Calculated properties

With r²SCAN, we obtain for Mg2Rh5GaB2 (P4/mbm) a highest mode slope of 4.1 cm-1/GPa, a highest mode Gruneisen parameter of 1.50, a least Gruneisen parameter of modes from 50 cm-1 of 1.0 and a bulk modulus of 198 GPa.
Calculations on BaAl4 (I4/mmm) with r²SCAN yield a rms displacement along one axis at 298 K (Ba) of 0.092 Å and a rms displacement along one axis at 298 K (Al) of 0.102 Å.
Calculations on Sr2InGaS5 (Cmc21) with r²SCAN yield a formation energy of -1.57 eV/atom.
With r2SCAN+rVV10, we obtain for BaLaCuSe3 (Pnma) (remark: without LO-TO splitting) a highest zone-center phonon frequency of 196 cm-1.